## hexagonal CoTa3S6 (space group P6322)
r2SCAN meta-GGA results
max. atomic-sphere spin moment m_s: 2.08 Bohr magnetons
min E(other magnetic orders) − min E(altermagnetic orders): -15 meV per magnetic atom